Calculated properties

Hg3ZnSe2TeS (No. 6); HSE03 (remark: doubtful: it includes the strain energy of another functional's geometry); excess enthalpy over a mechanical mixture of Pm Hg3ZnSe2Te2 and Pm Hg3ZnSe2S2 18.02 meV/atom